Relaxed structures from a DFT study of the aqueous cleavage of the Si-N bond of Si(OH)3-NHSi(NH2)3 (a cluster model of silicon nitride) by acid hydrolysis with H3O⁺; 3 further explicit waters

They can include metastable forms and fragments. Learned potentials proposed many of the starting structures.

The reactants' complex (19 H, 4 N, 7 O and 2 Si atoms, charge +1, singlet), relaxed in B3LYP-D4 in a continuum of water:
32
pbc="F F F"
N 0.386 0.434 3.856
Si 0.059 0.39 2.196
N -0.115 1.798 1.23
N -1.666 -0.27 2.183
N 1.109 -0.688 1.411
Si 1.669 -0.855 -0.206
O 1.987 0.591 -0.889
O 0.557 -1.666 -1.105
O 3.054 -1.724 -0.038
O -2.06 -1.291 -0.421
O -1.808 1.422 -1.062
O 0.248 1.43 -2.784
O 0.412 -1.136 -3.709
H 1.325 0.649 4.187
H -0.316 0.748 4.526
H -0.599 2.591 1.655
H 0.73 2.135 0.767
H -1.805 -1.019 2.873
H -2.376 0.447 2.385
H 1.432 -1.441 2.023
H 1.389 0.949 -1.595
H 0.556 -1.544 -2.097
H 3.483 -2.067 -0.836
H -1.15 -1.563 -0.696
H -1.905 -0.674 1.244
H -2.646 -2.034 -0.63
H -1.255 1.582 -0.257
H -2.057 0.477 -0.974
H -0.578 1.491 -2.225
H 0.343 2.282 -3.235
H 0.365 -0.16 -3.568
H 1.229 -1.284 -4.211

The products' complex (19 H, 4 N, 7 O and 2 Si atoms, charge +1, singlet), relaxed in B3LYP-D4 in a continuum of water:
32
pbc="F F F"
N -1.985 -2.761 -0.917
Si -0.747 -1.84 -1.589
N -0.863 -0.041 -1.263
N -0.853 -1.895 -3.278
N 0.686 -2.199 -0.693
Si 0.251 -0.246 2.499
O 0.253 -1.8 2.019
O 1.717 0.466 2.452
O -0.174 -0.214 4.084
O 1.614 1.125 -1.847
O -0.586 3.263 1.28
O 1.936 2.411 0.569
O -0.809 0.555 1.53
H -2.894 -2.865 -1.359
H -1.985 -3.059 0.055
H 0.006 0.465 -1.574
H -1.661 0.397 -1.736
H -0.385 -1.208 -3.866
H -0.956 -2.785 -3.762
H 1.503 -1.615 -0.883
H 0.414 -1.977 1.047
H 1.882 1.164 1.768
H -0.957 -0.714 4.359
H 1.789 1.643 -1.024
H 0.984 -3.177 -0.712
H 1.672 1.768 -2.569
H -1.172 3.675 0.624
H -0.674 3.806 2.08
H 1.094 2.882 0.773
H 2.643 3.066 0.673
H -0.952 0.167 -0.245
H -0.789 1.544 1.504

An intermediate (19 H, 4 N, 7 O and 2 Si atoms, charge +1, singlet), relaxed in B3LYP-D4 in a continuum of water:
32
pbc="F F F"
N -1.922 2.946 2.259
Si -0.871 2.384 1.054
N 0.604 3.169 0.628
N -1.72 2.071 -0.398
N -0.251 0.808 1.691
Si 0.68 -0.452 0.448
O 1.597 -1.678 -0.591
O -0.667 -0.57 -0.521
O 1.822 0.669 0.055
O 0.526 -4.018 -0.862
O 0.808 -1.46 1.759
O -1.97 -2.955 -0.9
O 2.254 -0.822 -2.984
H -1.718 2.81 3.247
H -2.481 3.785 2.112
H 0.572 3.855 -0.128
H 1.179 3.542 1.385
H -1.354 2.41 -1.287
H -2.738 2.12 -0.392
H 0.405 0.972 2.465
H 1.861 -1.361 -1.511
H -1.234 0.239 -0.547
H 1.567 1.614 0.204
H 1.207 -2.614 -0.687
H -0.435 -3.771 -0.878
H 0.638 -4.583 -0.082
H -1.017 0.276 2.121
H 1.325 -2.27 1.642
H -1.589 -2.049 -0.809
H -2.385 -2.971 -1.776
H 3.197 -0.601 -3.05
H 2.11 -1.498 -3.666

An intermediate (19 H, 4 N, 7 O and 2 Si atoms, charge +1, singlet), relaxed in B3LYP-D4 in a continuum of water:
32
pbc="F F F"
N 1.767 -0.797 -0.074
Si 0.662 -2.109 -0.715
N 0.054 -2.879 0.647
N 1.481 -3.194 -1.708
N -0.463 -1.196 -1.745
Si -1.059 0.707 -1.173
O -1.185 0.025 0.335
O 0.473 1.146 -1.701
O -2.289 0.44 -2.272
O -1.478 2.34 -0.769
O 1.396 -0.163 2.626
O -0.715 1.59 2.568
O 0.111 3.646 1.005
H 1.655 0.074 -0.627
H 2.754 -1.076 -0.133
H -0.31 -3.827 0.589
H -0.333 -2.363 1.433
H 1.582 -3.057 -2.711
H 2.137 -3.881 -1.344
H -1.335 -1.731 -1.834
H -1.183 0.633 1.107
H 0.66 2.095 -1.629
H -2.855 1.211 -2.428
H -0.11 -1.115 -2.706
H -0.461 3.266 0.29
H -2.364 2.465 -0.398
H 1.139 -0.957 3.119
H 1.585 -0.552 0.936
H -0.425 2.442 2.154
H 0.625 0.449 2.702
H -0.217 4.545 1.15
H -1.298 1.823 3.306
